cubic pyrochlore Y2Ge2O7 by HSE06@PBE => calculated minimum vertical band gap 5.184 eV
AgMnAsS3 (Cc) by DFT (PBE) (remark: not the ground state) => volume 22.2 Å³ per atom
IrNi7Si8 (Cm), +1% biaxial strain in the (001) plane by PET-OMat-S (machine-learned potential) => volume 12.6 Å³ per atom
AuCdSb (F-43m) by DFT (PBEsol) => softest optical mode frequency at q = 0 (negative if unstable) 101.0 cm⁻¹